When rhombohedral Sb2SSeTe [R3m] is calculated with MACE-MPA-0+D3(BJ) (machine-learned potential), the K_0 is 44 GPa.
When phosphorus substituting for carbon (site 4 of 6) in trigonal MoSiC2 [P3m1] (substitution level 1/24) is calculated with DFT-PBE, the DOS within ~0.4 eV of E_F is 0.460 states/eV per atom.